Calculations on a Ru-on-Zr substitution in m-ZrO₂ (charge -3, spin 1/2, about C1 symmetry, nucleus: Zr with 7 O at 2.01 to 2.30 Å and 1 Ru at 2.79 Å, 2.79 Å from the atom with the most spin) with PBEsol on HSE06 geometries (remark: this charge is never the stable one) yield a local spin population from Voronoi analysis of -0.018 electrons.
With r2SCAN+rVV10, we obtain for the reaction Si2H6(g) → SiH3* + SiH3* (dissociative adsorption; the two halves go to the two atoms of one dimer) at whichever two nearby dimer atoms give the lowest path (bare Ge and bare Ge) on clean Ge(001)-2×1 at an in-plane strain of −3.0% (2.41 nm² cell) a r(Si-Ge) of the shorter of the two newly formed bonds in the final state of 2.37 angstrom and a Si–Ge bond distance in the final state (FS) for the longer of the two new bonds of 2.38 angstrom.
Calculations on the reaction P-O + HBr → P-Br + H-O of one molecule with one P-O bond in phosphosilicate glass with one P to eight Si (modelled as Si32P4O74) (at one 1.58 Å bond picked for a low transition state and for a low product, with the attacked P bonded to 4 O, and the leaving O to 1 P and 1 Si at an angle of 143° to the bond) with PBE0-D3(BJ) on r2SCAN+rVV10 geometries (remark: the glass is a bond-switching model; the highest of 2 saddles; a higher saddle may lie on the way) yield a calculated electronic gap of the cell at k = 0 in the transition state (TS) of 7.34 eV.
With r2SCAN meta-GGA, we obtain for diffusion of the interstitial C along the (110) twin boundary in MnP-type NiSi (remark: not checked against measurements) an activation energy for migration along [001] of 1.42 eV, an activation energy for migration along [1-10] of 1.42 eV, a lowest activation energy for migration along the boundary minus that in the bulk of 0.40 eV and a migration barrier in the easiest direction minus the bulk's, plus the segregation energy of -0.34 eV.
Calculations on the aqueous cleavage of the Zr-O bond of Zr(OH)3-OSi(OH)3 (a cluster model of a silicate of Zr) by H2O2 (keeping its O-O bond) (3 further explicit waters, etchant at 1 mol/L, a path on which the metal first binds the new group) with ωB97M-V/SMD//B3LYP-D4 (remark: this method missed its lab check; includes the metal's uptake of water; the metal may hold too few waters; forms with a further bridge, which can be much lower, were left out) yield a ΔG_RC relative to isolated reactants (T = 25 °C) of -35.3 kJ mol⁻¹ and a free energy of the third transition state (2 hydrogen transfers) relative to the isolated reactants at 25 °C of -26.1 kJ mol⁻¹.
Calculations on a Zn atom (bonded to 4 O at 1.97 to 2.00 Å) in gallium zinc oxide (amorphous, 1 Ga per 2 Zn) (defect-free, quenched sample 6) with r2SCAN meta-GGA (remark: such values missed their lab check; a learned potential made the glass) yield a ⁶⁷Zn NMR quadrupolar coupling parameter C_Q of -13.6 MHz and a η_Q of 0.61.
Calculations on the complex formed by a C-on-Si substitution and an Al-on-Si substitution in β-Si₃N₄ (net spin 1 μB at charge 0 and 0 μB at charge -1, in a metastable form at charge -1) with HISS + one-dimensional multiphonon theory with HSE06 coupling (remark: from an extrapolated curve; other routes probably dominate; such values missed their lab check badly, and real capture can be far faster) yield a direct MPE hole capture cross section at 300 K (initial charge -1) of 2.8e-16 cm².
Calculations on a single NbOCl₂ sheet adopting the NbOI₂ crystal structure (at -2% strain along the metal-oxygen chain axis with the other axis held, relaxed from a polar start) with DFT (PBEsol) (remark: not checked against measurements; it has no polar well) yield a cell length along the metal-oxygen chain axis of 3.791 angstrom, a lattice constant along the direction of the halogen bridges of 6.650 angstrom, a thickness between the outermost atomic planes of 3.87 angstrom, a Δd_M–M, long minus short metal–metal distance across the halogen bridges of 0.804 angstrom, a 2D stress along the M–O chain direction, tension positive of -2.60 N/m and a 2D stress component along the axis of the halogen bridges, tensile positive of -0.07 N/m.
Calculations on an unsupported (100) thin film of β-phase (C2/m) Ga₂O₃ with a thickness of 6 cation layers (indexed on a 12.2 × 3.0 × 5.8 Å cell, 2×1 cell, bare, doped with 2 N for O and 1 O vacancy per 35 Å² cell, dopants in the second cation layer) with r2SCAN+rVV10 (remark: not checked against measurements) yield a mean bond-vector change far from the dopant atoms of 0.01 angstrom.
With ωB97M-V/C-PCM//B3LYP-D4, we obtain for aqueous Zr-O scission with H₃PO₄ as the etching species (ZrF₃-OZr(OH)₃ cluster for ZrO₂) (3 further explicit waters, etchant at 1 mol/L, a path on which the metal first binds the new group) (remark: this method missed its lab check; includes the metal's uptake of water; the metal may hold too few waters; forms with a further bridge, which can be much lower, were left out) an activation free energy from the separated reactants to the first transition state (Zr–O bond formation) at 25 °C of -119.2 kJ mol⁻¹, a G_rel of the 2nd TS (H transfer, 25 °C, reference: reactants at infinite separation) of -149.5 kJ mol⁻¹ and a Gibbs energy ΔG of transition state 3 (zirconium–oxygen bond formation) at 25 °C with respect to the reactants at infinite separation of -135.7 kJ mol⁻¹.
Calculations on an interstitial Br atom in Al (Fm-3m, no. 225) (most stable site, Br next to 4 Al) with r2SCAN meta-GGA yield a nearest Br–Al separation of 2.33 angstrom and a shortest distance from Br to any Al site of the undistorted host lattice of 1.72 angstrom.
Calculations on Ge–Sn bond oxidation in GeF₃-SnH₃ (GeSn model cluster) by aqueous HO₂⁻ (3 further explicit waters, etchant at 1 mol/L, multistep oxidation) with ωB97M-V/C-PCM//B3LYP-D4 (remark: this method missed its lab check; the change with temperature is unreliable; another path, with a much lower barrier, may be taken instead; a lower path may exist; probably too high, as this functional overestimates saddles with a long O-O bond) yield a log10 of the per-bond transition state theory rate in s⁻¹ at 80 °C in 1 M etchant of 0.4.
Calculations on the product complex of the gas-phase ligand exchange Rh(hfac)(CO)2 + SiH2Cl2 → RhH(CO)2 + SiHCl2OC(CF3)(CHC(CF3)(O)) (singlet; hfac: hexafluoroacetylacetonate) with ωB97X-D3(BJ) yield a distance between the Rh and O atoms whose bond is broken in the reaction of 2.95 angstrom, a Rh-O Mayer bond order (bond broken by the reaction) of 0.03, a distance between the Si and H atoms whose bond is broken in the reaction of 4.74 angstrom, a Si-H Mayer bond order (bond broken by the reaction) of 0.00, a Rh–H separation for the bond created by the reaction of 1.60 angstrom and a Mayer bond order (MBO) of the Rh–H bond created during the reaction of 0.82.
With HSE06 hybrid DFT, we obtain for an Ir-on-Si substitution in 4H-SiC (P6₃mc, no. 186) (4H polytype, charge 0, spin 1/2, on the hexagonal site of Si, about Cs symmetry, nucleus: C with 4 Si at 1.87 to 1.88 Å, 4.79 Å from the atom with the most spin) an A_iso(¹³C) of 10.8 MHz, a ¹³C anisotropic hyperfine parameter b (A∥ = a + 2b) of 1.23 MHz, a local spin population from Voronoi analysis of 0.013 electrons, a l = 0 projected spin population in the atom's PAW sphere of 0.002 electrons and a net p-electron spin within the atom's projector augmented-wave sphere of 0.006 electrons.
Calculations on Ge on Si's site next to Te on Si's site in diamond cubic Si (Fd-3m) (net spin 0 μB at charge +2 and 1 μB at charge +1) with HISS yield a mass-weighted displacement ΔQ between charge states +2 and +1 of 0.46 amu^½ Å and a maximum atomic displacement between charge states +2 and +1 of 0.04 angstrom.
Calculations on an added N atom (bonded to 1 O at 1.49 Å, 1 Zr at 2.02 Å and 1 Hf at 2.14 Å; 0.6 Å into the orthorhombic Hf0.5Zr0.5O2 from the interface) at an O vacancy with added N (charge +1; 0.6 Å into the orthorhombic Hf0.5Zr0.5O2 from the interface) in a stack of layer of (100)-oriented o-Hf₀.₅Zr₀.₅O₂ with an amorphous SiO₂ underlayer with PBEsol ΔSCF on HSE06 geometries (remark: atoms' shifts narrowly missed their lab check; one small model of the interface; the alloy is an ordered stand-in; includes a wider rearrangement of the stack) yield a core-level N 1s binding energy (from the valence band maximum of orthorhombic Hf0.5Zr0.5O2, calibrated to one measured line) of 396.00 eV.
With r2SCAN+rVV10, we obtain for the band of the Si-O stretch of OH bonded to Si (mixed with the bend of OH bonded to Si; wag of SiH2 bonded to two O; the lower in wavenumber of 2 such; one mode per cell) at the reacting site after the step O-H* + O-SiH3* → (O)2SiH2* + H2 (earlier: SiH3(NiPr2) binds at O-H and loses NiPr2 as HNiPr2) on amorphous SiO2 with 4.1 OH per nm² (1.5 nm² cell) (remark: one small patch, and a learned potential made the glass; the product may have lower forms) a participation of the named motion in the band of 26 %.
Calculations on the band of the bend of OH bonded to two Zn (the 3rd highest in wavenumber of 3 such; one mode per cell) at the reacting site before the step O-MoO2Cl* + H2O → O-MoO2(OH)* + HCl (earlier: MoO2Cl2 binds at O-H and loses Cl as HCl) on amorphous InGaZnO4 with 6.9 OH per nm² (1.2 nm² cell) with r2SCAN+rVV10 (remark: not checked against measurements; one small patch, and a learned potential made the glass) yield an I_IR per cell (E ⊥ surface) of 31 km/mol.
With DFT (PBEsol), we obtain for a single Co adatom on the Ta_0.75Pt_0.25 top layer of Ta(110) (remark: not checked against measurements; the added element's arrangement is assumed) a lowest hopping diffusion barrier of 0.793 eV.
Calculations on the complex formed by a W-on-Mo substitution and a C-on-S substitution in 2H-MoS₂ (P6₃/mmc, no. 194) (2H polytype, at the measured lattice, charge 0, Cs symmetry, local vibrational mode: the highest of 3, mainly a stretch of W-C) with r2SCAN meta-GGA yield a harmonic wavenumber of 651 cm^-1 and a harmonic wavenumber ν̃ with the defect's carbon-12 atom replaced by carbon-13 of 626 cm^-1.
Calculations on solid Cr(C5H4Me)2 (molecular crystal, space group P21/c, 4 formula units per primitive cell) with rev-vdW-DF2 (remark: this method missed its lab check on differences between like compounds; probably too high, as the crystal has no thermal expansion or disorder) yield a ΔS_sub(298 K, 1 bar) of 203 J/(mol K).
With DD-r2SCAN, we obtain for the complex formed by an interstitial Cu atom and a Sr-on-Hf substitution in baddeleyite-type HfO₂ (in its lowest form at each charge) (remark: not checked against measurements) a relaxation volume in charge state -1 with the Fermi level at the valence band maximum of 17.3 Å^3, a relaxation volume in charge state -1 with the Fermi level at the conduction band minimum of 16.1 Å^3, a rate of change of the formation energy with equibiaxial tensile strain in (001), charge -1, Fermi level at the top of the valence band of -413 meV/% and a dE_f/dε (uniaxial stress ∥ [100], tensile ε > 0, q = -1, E_F = E_VBM) of -155 meV/%.
Calculations on InGaZnO₄:Re (R3m, 11.1% substitution on the Zn site, [Re] = 1.4×10²¹ cm⁻³) (crystal with Ga and Zn in separate layers, periodic array of neutral dopants, at the undoped r2SCAN lattice, site symmetry 1, no spin-orbit coupling) with LAK on r2SCAN geometries (remark: not checked against measurements; another form is close in energy, and other methods may prefer it) yield a relative band velocity at E_F (doped/undoped, with the dopant-array band-folding correction) of 0.95, a spectral weight of the band crossing E_F after unfolding of 93 %, a Re-projected weight of the band at E_F of 4.0 % and a projected weight of the undoped band on the atom to be replaced, at the Fermi surface of 0.9 %.
With PBEsol ΔSCF on r2SCAN+rVV10 geometries, we obtain for a Ga atom (bonded to 3 C, and to 3 W of the surface) of intact adsorbed GaMe3 on bare W(110) surface (coverage 0.88 per nm²) (remark: not checked against measurements; at best metastable, as a reacted form is lower) a work-function-corrected Ga 2p3/2 core-level shift relative to Ga bonded to 3 C in gaseous GaMe3 (adsorbate-free surface Φ added) of -2.05 eV.
With r2SCAN meta-GGA, we obtain for Ag at the Cu(111)/α-Al₂O₃(0001) coincidence interface with O-terminated α-Al₂O₃ (substituting on the most compressed Cu site, one solute atom per 0.72 nm², matched at 13:4 surface cells, rotated by 13.9°, Al2O3 strained by -4.2% and -4.2%) (remark: not checked against measurements; an idealized interface, with no sites tried inside the Al2O3; the host has moments that may be an artifact) a segregation energy relative to a substitutional site in bulk Cu (negative = favorable segregation) of 0.48 eV.
Calculations on CHCCCH on Ir(100) with optB88-vdW//rev-vdW-DF2 (remark: the same calculation in rev-vdW-DF2 missed its lab check) yield an E_ads (negative if bound) of -4.83 eV and a formation energy ΔE_f with respect to gaseous CH₄ and H₂ of 3.88 eV.
With HSE06 hybrid DFT, we obtain for a Sr-on-Ga substitution in wurtzite GaN (P6₃mc, no. 186) (charge +1, spin 1, about Cs symmetry, nucleus: Ga with 4 N at 1.93 to 1.95 Å, 4.64 Å from the atom with the most spin, mean of 2 alike) an e²qQ/h for ⁶⁹Ga of -5.90 MHz, a quadrupolar asymmetry parameter η_Q of 0.62, a local spin population from Voronoi analysis of 0.003 electrons, a net p-electron spin within the atom's projector augmented-wave sphere of 0.004 electrons and a d-projected spin magnetization within the atom's PAW sphere of 0.002 electrons.
With r2SCAN on r2SCAN+rVV10 geometries, we obtain for one N2 molecule in amorphous SiOₓ with x = 1.75 (modelled as Si40O70) (at one cell's bottleneck, in a ring of 7 Si and 6 O atoms, centred 2.13 Å from the nearest atom of the undisturbed glass, closest contact N to O 2.56 Å) (remark: not checked against measurements; the glass is a bond-switching model) a permeation barrier (highest point on the lowest-barrier path through the glass, relative to the free gas) of 1.43 eV and an overall diffusion barrier along the optimal minimum-energy path (MEP) through the glass, referenced to the lowest-energy site of 1.51 eV.
Calculations on the recoil ejection of CuO from the surface of O-modified Cu(111) (9.1 O nm⁻² added to the bare surface) (kick along the outward normal to the group CuO as a whole with ligands that it shared with its neighbours, which has 6 Cu-Cu, 1 Cu-O and 2 O-Cu bonds to the surface and whose Cu lies 0.75 Å below the highest atom, 0.66 nm² cell at 0 K, one trajectory after a recoil of 11.09 eV) with r2SCAN molecular dynamics (remark: may be off, as the trajectory didn't conserve energy well) yield a ΔPE at 10.03 fs of 1.10 eV, a ΔPE at 21.1 fs of 2.66 eV, a ΔPE at 32.97 fs of 4.13 eV, a ΔPE at 48.4 fs of 5.52 eV, a ΔPE at 63.94 fs of 6.47 eV and a ΔPE at 81.58 fs of 7.28 eV.
With harmonic transition-state theory on optB88-vdW//rev-vdW-DF2, we obtain for the decomposition of Ti(CH₃)Cl₃* into Ti(CH₃)Cl₂* and Cl* over Si-terminated C54 TiSi₂(111) with CH₃ preadsorbed at 8.8 × 10¹⁴ cm⁻² (1.36 nm² cell) (remark: the same calculation in rev-vdW-DF2 missed its lab check on clean surfaces' barriers; the surface itself rearranges; an adsorbed state may be short-lived; it may split as it lands; the barrier may be too high, as the path starts above the reactants' lowest state; the layer rearranges into a higher form than its reference, and a lower one may exist; may include a further rebuilding of the surface; may be too fast, as any rise to the separated fragments isn't counted) a log10 k_fwd (s⁻¹) at 200 °C of -12.1, a log10 k_fwd (s⁻¹) at 300 °C of -8.1 and a log10 k_fwd (s⁻¹) at 400 °C of -5.2.
Calculations on the gas-phase dissociative ionization e⁻ + CrO2(OiPr)2 → CrO(OiPr)2⁺ + O + 2 e⁻ with ωB97M-V//ωB97X-D3(BJ) (remark: not checked against measurements; the double hybrid and the other functionals disagree) yield a thermochemical threshold at 0 K of 12.26 eV.
With rev-vdW-DF2, we obtain for the reaction Ru(C6H6)(chd)* + O* → Ru(cyclo[CH2CHCHCHCHCH])(C6H6)* + OH* on Ru(10-15) precovered with 5.9 O per nm² (1.69 nm² cell, chd: 1,3-cyclohexadiene) (remark: the barrier may be far too high, as the path may not begin at the reactant's lowest pose; the layer rearranges into a higher form than its reference, and a lower one may exist; the search may have missed a lower arrangement of the layer) a d(C–H) at the transition state for the bond being cleaved of 1.40 angstrom, a transition-state H–O distance for the bond being formed of 1.21 angstrom, an imaginary frequency of the transition state (magnitude, rigid slab) of 1213 cm^-1, a net charge on the adsorbate at the saddle point (Bader partitioning) of -0.72 e and a ΔZPE‡ (forward) of -0.16 eV.